We ran r2SCAN+rVV10 on the etch step (*O)3SiF + HF(g) + H2O(g) → (*O)2SiF2 + *OH + H2O(g) (HF breaking the Si-O back bond, with H2O as the proton's relay) on α-cristobalite SiO2(101) with 4.9 NH2 per nm² (1.63 nm² cell) (remark: not checked against measurements; a better way to the gas may need less; the surface is metastable, as it has a lower form) and found that its E_des of the gaseous product is 0.49 eV.